Computed values

* Ga2V2O7 (C2/m), (110) surface, 9.7 Å film: HISS E_vac − E_VBM 5.69 eV
* CaHfO3(11-20) surface (R-3, No. 148), 5.5 Å film: r2SCAN+D3(BJ)-ATM E_vac − E_VBM 6.19 eV
* KBiSSe (R3m), (11-20) surface, 6.2 Å film: r²SCAN E_vac − E_VBM 4.67 eV
* Li3TaO4(010) surface (C2/m, No. 12), 7.6 Å film: PBEsol E_vac − E_VBM 6.79 eV
* LaBr3, film, in (0001) orientation,, about 11 Å thick, with I for the outermost Br: TASK E_vac − E_VBM 6.40 eV
* Ca2HfO4 (Pbam), (100) surface, 14.2 Å film: HISS E_vac − E_VBM 7.17 eV
* Cu2InAlTe4(100) surface (I-42m, No. 121), 15.2 Å film: r²SCAN E_vac − E_VBM 4.59 eV
* Li2NbO3(010) surface (C2/m, No. 12), 13.2 Å film: HSE06 E_vac − E_VBM 4.39 eV
* CaYAgS3(100) surface (P2_1/m, No. 11), 21.9 Å film: mBEEF E_vac − E_VBM 5.82 eV
* HfMoO4(110) surface (I4_1/amd, No. 141), 7.0 Å film: HISS E_vac − E_VBM 5.54 eV
* CsRbHOCl(010) surface (Cm, No. 8), 12.9 Å film: r²SCAN E_vac − E_VBM 3.81 eV
* ordered CdS0.8Se0.2(100) surface (I-4, No. 82), 13.9 Å film: PBEsol E_vac − E_VBM 5.83 eV
* Cd2Hg2STe3(11-20) surface (R3m, No. 160), 4.5 Å film: HSE06 E_vac − E_VBM 5.79 eV
* Cs2PoI6(111) surface (Fm-3m, No. 225), 13.5 Å film: r²SCAN E_vac − E_VBM 6.08 eV
* pyroxene-type FeGeO3(001) surface, 10.0 Å film: HSE06 E_vac − E_VBM 5.94 eV
* Ba2AuO2I(11-20) surface (R-3m, No. 166), 6.5 Å film: HSE06 E_vac − E_VBM 4.58 eV